Computed values

Crystal, Space group, System, Theory, Remark, ΔEf [eV/atom], observed
triclinic C₁₆H₄₈Ge₄Tl₂P₂, P-1, -, r2SCAN+rVV10, -, -0.13, -
monoclinic FeCoNi₄, P2₁/m, -, PET-OMat-S (machine-learned potential), -, -0.04, -
tetragonal TaNb₂Mo₃, I4/mmm, I4/mmm order with 67% unlike pairs, HSE06, doubtful: it includes the strain energy of another functional's geometry, -0.16, -
orthorhombic NaBiS₂ (sodium bismuth sulfide), Cmmm, -, PET-MAD-S 1.6+D3(BJ) (machine-learned potential), -, -0.97, -
rhombohedral Mg₂ZrSiO₆, R3, -, TPSS, -, -2.95, -
trigonal WV₂S₄Se₂, P3m1, -, LDA, doubtful: it includes the strain energy of another functional's geometry, -0.92, -
tetragonal Mn₄WIn₃, P4/mmm, -, MACE-MPA-0 (machine-learned potential), -, 0.15, -
monoclinic Zr₄PdSi₄, C2/m, -, PBEsol, -, -1.03, -
cubic NaAgF₃, Pm-3m, -, r2SCAN+rVV10, doubtful: it includes the strain energy of another functional's geometry, -1.88, -
cotunnite-type SnCl2, Pnma, started as Pnma, LDA, -, -1.20, formation enthalpy -328 kJ/mol (298 K)
tetragonal Sc₄AsS₄, I4/m, -, PBEsol, -, -1.82, -
monoclinic Rh₂CuAl, P2/m, -, PBEsol, -, -0.38, -
tetragonal Sc₂Rh₄ZnAl, P4/mmm, -, PBEsol, -, -0.93, -
orthorhombic Ga₄N₃P, Amm2, -, r²SCAN, -, -0.40, -
orthorhombic HfNb₂Ga₄, Immm, -, PBEsol, -, -0.37, -
rhombohedral KBiSeTe, R3m, -, vdW-DF3-opt2, doubtful: it includes the strain energy of another functional's geometry, -0.73, -
monoclinic MnIrO₄, P2₁, -, rVV10, -, -1.21, -
trigonal LiTaO₂, P3m1, P3m1 order with 38% unlike pairs, r²SCAN, -, -2.31, -
KHgPS4, I-4, -, HSE06, -, -0.54, -
trigonal RbMoTeO₆, P-31m, -, PBEsol, -, -1.63, -
orthorhombic Sc₂Fe₂Al, Immm, -, HSE06, doubtful, -0.11, -
monoclinic Au₃Ag₄In₂, C2/m, -, AM05, doubtful: it includes the strain energy of another functional's geometry, -0.12, -
tetragonal Mo₂RhAl, P4/mmm, -, r²SCAN, -, -0.17, -
monoclinic CuS (copper monosulfide), C2/m, -, WC, doubtful: it includes the strain energy of another functional's geometry, -0.16, "CuS (hexagonal, P63/mmc): formation enthalpy -53 kJ/mol"